{"compound": "wurtzite aluminum nitride", "system": "substitutional magnesium on the aluminum site adjacent to substitutional germanium on the aluminum site, charge -1, spin 1/2, about C1 symmetry, nucleus: N with 3 Al at 1.87 to 1.89 Å and 1 Ge at 1.99 Å, 1.99 Å from the atom with the most spin", "method": "DD-PBE0 on HSE06 geometries", "remark": "this charge is never the stable one", "isotropic ¹⁴N hyperfine coupling a [MHz]": 77.5, "axial ¹⁴N hyperfine coupling b (A∥ = a + 2b) [MHz]": 6.38, "quadrupole coupling eQVzz/h of ¹⁴N [MHz]": 1.43, "net spin on the atom (in its Voronoi cell) [electrons]": 0.147}